Computed values

When C54 TiGe2 [Fddd] (with a the shortest axis and c the longest) is calculated with PBEsol (remark: not checked against measurements), the total Fermi surface area, summed over both spins is 22.0 Å⁻², the vF (Fermi-surface average) is 6.80 ×10⁵ m/s and the electronic density of states at the Fermi energy, N(EF) is 0.355 states/(eV atom).
We ran HSE06 on CaPt₂Ge₂ [P4/nmm] (remark: not checked against measurements; the lattice has imaginary phonons at 295 K in one or more functionals) and found that its total Fermi surface area, summed over both spins is 22.6 Å⁻², its vF (Fermi-surface average) is 7.67 ×10⁵ m/s and its electronic density of states at the Fermi energy, N(EF) is 0.354 states/(eV atom).